Calculated properties

gas-phase reaction Hf(MeCp)2(CH3)2 + SiH3NHSiH3 → Hf(N(SiH3)2)(MeCp)2(CH3) + CH4, second reactant: a molecular model of an imide bridge; surface modeled: silicon nitride; transition-state theory with Eckart tunneling on PBE0-D3(BJ)//ωB97X-D3(BJ) (remark: not checked against measurements); common logarithm of the high-pressure limiting rate coefficient in cm³ molecule⁻¹ s⁻¹ at 100 °C -24.6; common logarithm of the high-pressure limiting rate coefficient in cm³ molecule⁻¹ s⁻¹ at 200 °C -23.1; common logarithm of the high-pressure limiting rate coefficient in cm³ molecule⁻¹ s⁻¹ at 300 °C -22.1; common logarithm of the high-pressure limiting rate coefficient in cm³ molecule⁻¹ s⁻¹ at 400 °C -21.4
elementary step Al(CH₃CH(CH₂)CH₃)3* + RhF₆* → Al(CH₃CH(CH₂)CH₃)3F* + RhF₅* on RhAl(110) with mixed Al/Rh termination; RPBE//rev-vdW-DF2 (remark: this method puts whole depositions too far uphill); energy of reaction with all species adsorbed separately -3.89 eV
Si–Si bond cleavage in the SiGe cluster model Si(GeH₃)(SiH₃)(OH)-SiH₃ by F⁻ in aqueous solution, microsolvated by 3 extra waters, 1 mol/L etchant, associative route; ωB97M-V/C-PCM//B3LYP-D4 (remark: this method missed its lab check; the change with temperature is unreliable); base-10 logarithm of the per-bond Eyring rate in s⁻¹ at 80 °C and an etchant concentration of 1 mol L⁻¹ 2.5
monoclinic HfO₄Zr [Pc, No. 7], substitutional platinum impurity at the hafnium site (Pt_Hf), N↑ − N↓ equivalent to 1 μB at q = +1 and 0 μB at q = 0; r²SCAN (remark: the host also self-traps holes; such energies were too low in their lab check); vertical absorption energy for exciting a valence band electron to the defect at charge +1 1.32 eV
a-InGaO (In:Ga = 2:1), O vacancy holding one H (charge 0; as H on metal; the missing O was bonded to 2 In and 2 Ga; nearest metals Ga at 1.9 Å, Ga at 2.1 Å, In at 2.2 Å, In at 2.6 Å and Ga at 3.4 Å); LAK on r²SCAN geometries (remark: not checked against measurements; a learned potential made the glass; it may ionize in a larger cell; this form is never the stable one in HSE06); rms width of the whole ESR spectrum from In, Ga and H hyperfine coupling 486.2 mT; standard deviation of the full EPR spectrum due to In, Ga and H hyperfine splittings excluding the largest-contributing nucleus 29.8 mT; spin participation number divided by the number of atoms in the cell (N ≈ 180) 0.036
Sn interstitial in a-Cu₅₀Ta₅₀, inserted into the largest voids, then relaxed, average over sites; r²SCAN (remark: a learned potential made the glass); Sn Bader charge in the transition state for the lowest-barrier migration hop -0.14 e; volume enclosed by the zero-flux surfaces around Sn at the lowest-barrier hop's saddle point 19.2 Å³; m_Sn at the transition state (TS) of the lowest-barrier hop 0.0 Bohr magnetons; Sn nearest-neighbor distance in the transition state of the easiest hop 2.47 Å
bilayer of α-In2Se3-type Ga2Se3 (fourfold side up) on α-In2Se3-type Ga2Se3 (fourfold side down) in AbBcA AcBbA stacking, stacking written from the bottom layer up, anion sites capitalized; rev-vdW-DF2 (remark: not checked against measurements; sensitive to the choice of valence shells); relative energy ΔE (reference: AbBcA BaCcB stacking) 85.18 meV per unit cell; d_int (distance between the layers' facing atomic planes) 3.835 Å
the reaction Ta(NH3)Cl* → Ta(HCl)(NH2)* on N-terminated ε-TaN(10-11); r²SCAN+rVV10//rev-vdW-DF2 (remark: this method puts whole depositions too far uphill); energy of reaction with all species adsorbed separately 1.68 eV
gaseous InMe3(C2H4), name: (ethylene)trimethylindium; ωB97X-D3(BJ); q_Hirshfeld(In) 0.51 e; Hirshfeld fragment charge per coordinated methyl group -0.22 e; sum of Hirshfeld atomic charges over the ethylene ligand 0.15 e
α-quartz O₂Si [P3₂21, No. 154], substitutional phosphorus impurity at the silicon site (P_Si), charge 0, spin 1/2, about C2 symmetry, nucleus: Si with 4 O at 1.61 Å, 4.63 Å from the atom with the most spin; r²SCAN on HSE06 geometries (remark: this charge is never the stable one); local spin population from Voronoi analysis 0.000 electrons
polar orthorhombic (Pca21) ZrO2 with Al on 6.25% of the cation sites and compensating vacancies on 1.56% of the O sites, (111) film at -1% biaxial strain, one quasi-random Zr30Al2O63 cell, single domain, axis 1 the long one and 3 along the polarization as counted from fluorite; LDA (remark: not checked against measurements); elastic stiffness constant C11 365 GPa; elastic stiffness constant C22 396 GPa; elastic stiffness constant C33 385 GPa; elastic stiffness constant C23 131 GPa; elastic stiffness constant C13 138 GPa; elastic stiffness constant C12 159 GPa
gaseous Ta(NtBu)(NMe2), name: (tert-butylimido)(dimethylamido)tantalum; binary-encounter-Bethe (BEB) theory on Hartree-Fock orbitals with an ωB97M-V threshold (remark: not checked against measurements; Hartree-Fock's electronic state may differ from DFT's); ⟨σ_ion v⟩ for Maxwellian electrons at kT_e = 2 eV 2.4e-15 m³/s; ⟨σ_ion v⟩ for Maxwellian electrons at kT_e = 3 eV 1.1e-14 m³/s; ⟨σ_ion v⟩ for Maxwellian electrons at kT_e = 5 eV 4.8e-14 m³/s; ⟨σ_ion v⟩ for Maxwellian electrons at kT_e = 10 eV 2e-13 m³/s
amorphous InGaZnO₄ with a low mass density of 4.75 g cm⁻³, O atom (bonded to 2 In, 1 Ga and 1 Zn; 3.09 Å from the defect) at an O vacancy holding one H (charge +1; as H on metal; the missing O was bonded to 2 In and 1 Ga; nearest metals Ga at 1.8 Å, In at 2.3 Å, In at 2.7 Å, Zn at 3.2 Å and In at 3.5 Å); HSE06 on r²SCAN geometries (remark: such values missed their lab check; a learned potential made the glass); ¹⁷O quadrupole coupling constant (C_Q) -2.33 MHz
zinc-blende InP [F-43m], Sn on P's site, charge -1, no free-carrier scattering, 1e20 defects/cm³; HSE06 (partly with r²SCAN force constants) + T-matrix and Boltzmann transport (remark: the same calculation in r2SCAN missed its lab check on dopants that give free carriers; the defect's scattering is probably a little low); loss of lattice thermal conductivity (LTC) at 300 K 60 %; 300 K thermal resistivity rise due to defects 21 m K/kW
cubic LiMgPdSn [F4̄3m, No. 216], after r2SCAN structural relaxation; PBEsol; Fermi velocity averaged over the Fermi surface 10.0 ×10⁵ m/s
polar orthorhombic HfO₂ [Pca2₁, No. 29], oxygen divacancy (V_O–V_O), charge +1, spin 1/2, on the O site with 3 Hf at a mean 2.10 Å and the O site with 4 Hf at a mean 2.18 Å, about C1 symmetry, nucleus: Hf with 6 O at 2.04 to 2.22 Å, 6.5 Å from the atom with the most spin; PBEsol on HSE06 geometries (remark: hardly checked against measurements for such a metal; the electron may be partly the host's own; the orbital term is left out, and may be large; the isotropic part lacks core polarization); isotropic hyperfine coupling constant of ¹⁷⁷Hf 37.8 MHz; ¹⁷⁷Hf anisotropic hyperfine parameter b (A∥ = a + 2b) 4.87 MHz